compound, symmetry, system, functional, result
AmOCl (americium oxychloride), "P4/nmm, No. 129", "(100)-oriented surface, 7.9 Å thin film", GGA-PBEsol, mean nearest-neighbour (NN) spacing 2.437 angstrom; separation of the film's two opposite outermost atomic planes 6.046 angstrom; minimum atomic pair distance r_min 2.169 angstrom
(11-20) RbCdIrCl₆ surface, "P312, No. 149", 13.0 Å thin film, HSE06 hybrid DFT, mean nearest-neighbour (NN) spacing 2.450 angstrom; separation of the film's two opposite outermost atomic planes 12.82 angstrom; minimum atomic pair distance r_min 2.236 angstrom
(100) BaMgS₂ surface, "Pnma, No. 62", 7.1 Å thin film, HSE06 hybrid DFT, mean nearest-neighbour (NN) spacing 2.557 angstrom; separation of the film's two opposite outermost atomic planes 8.238 angstrom; minimum atomic pair distance r_min 2.308 angstrom
MoSi₂ (molybdenum disilicide), -, "(101) slab, thickness ≈ 12 Å, Ge substituted for the outermost Si", GGA-PBEsol, mean nearest-neighbour (NN) spacing 2.566 angstrom; z_max − z_min of the atomic positions 10.82 angstrom; nearest-neighbor distance between a substituted site and the rest of the film 2.601 angstrom